Simulation summary

formula  space group  system  method  remark  calculated band gap [eV]
C9Fe3O9Te2  P-1  -  B1WC  -  2.70
orthorhombic ordered CsMg0.5Cd0.5Sb0.75As0.25  Fmm2  at p = 0.5 GPa  PBE0-1/3  -  1.95
trigonal Sr3Al3Si2SbO14  P321  -0.75% equibiaxial strain in (0001)  RS-DDH  -  7.49
cubic Sr2RuAlO6  Fm-3m  -1% equibiaxial strain in (001)  DFT-r2SCAN  not the ground state  0.45
orthorhombic Al2NbVO8  Pmma  -  DFT-HSE06  -  4.64
monoclinic ordered RbK0.5Na0.5CuAs  Pm  -  DFT-PBEsol  -  0.88
tetragonal Ta3Ag2  I4/mmm  at the lattice parameters of Ta3Cu2  vdW-DF3-opt1  -  0.00
RbTe  Pbam  -  B3LYP  -  2.02
MgHg3S2Se2  R3m  +2% biaxial strain in the (0001) plane, other dimensions held  mBJ  -  0.60
trigonal TiP2O6F2  P-3  at p = 0.5 GPa  HSE06+D3  -  4.61
tetragonal AgAlSiO4  I-4  -  DFT-PBEsol  -  1.53
tetragonal ordered NaZn0.5Cd0.5As  P-4m2  -  DFT-r2SCAN  -  0.54